DFT results

compound & space group & functional & result & expt. \\
\hline
germanium(IV) oxide & P-3m1 & PBE+D3(BJ) & formation energy -1.6 eV per atom & GeO2 (phase not stated): formation enthalpy = -580 kJ/mol (298 K) \\
Cd1 Mg3 Te4 & Cm & PBE+D3(BJ) & m$_{e}$* 0.15 m_0 & - \\
Bi1 K1 O6 Zr2 & P4/mmm & DFT-r2SCAN & volume per atom 14 Å3/atom & - \\
Bi1 Ca1 F1 Zn1 & P4/nmm & DFT-PBEsol & min. optical phonon freq. at Γ (imag. as negative) 25.50 1/cm & - \\
Mo7 Nb1 & Im-3m & DFT-PBEsol & near-Fermi-level density of states (DOS, window half-width ≈ 0.2 eV) 0.574 states/eV per atom & - \\
Ca3ZrHf2O9 & P4/mmm & DFT-PBEsol & formation energy -3.2 eV per atom & - \\
K1 Li1 Na2 O2 & I4mm & MACE-MPA-0 (machine-learned potential) & min. optical phonon freq. at Γ (imag. as negative) 41.26 1/cm & - \\
Ge1 Ni4 Si3 & R3 & PET-OMat-S (machine-learned potential) & Voigt–Reuss–Hill shear modulus 34.91 GPa; Young's modulus E in the Hill approximation 97.74 GPa; c$_{11}$ 230.5 GPa; c$_{12}$ 130.8 GPa; c$_{13}$ 135.9 GPa; c$_{33}$ 201.9 GPa & - \\